{"formula": "HfO2 (polar orthorhombic Pca2₁) doped with Mg on 3.12% of the cation sublattice and charge-balanced by vacancies on 1.56% of O sites", "case": "lattice-matched to the polar phase's (001) plane under +3% biaxial strain, own minimum-energy orientation, cation disorder from a single Hf31MgO63 SQS", "xc": "r2SCAN+rVV10", "Mg effective coordination number": 5.0, "average first-shell bond length of Mg [angstrom]": 2.090, "Hf effective coordination number": 6.5, "average first-shell bond length of Hf [angstrom]": 2.136, "O effective coordination number": 3.3, "average first-shell bond length of O [angstrom]": 2.135}